DFT results

rhombohedral Lu₂S₃ (R3̄c) by PBE → calculated density 6.17 g/cm^3, energy relative to competing phases 22 meV atom⁻¹, cohesive energy Ec 5.51 eV atom⁻¹ [observed: density 6.26 g/cm³ (rhombohedral, 298 K)]
monoclinic W₃Sr₂K₂O₁₂ (C2) by r²SCAN → calculated minimum direct energy gap 5.00 eV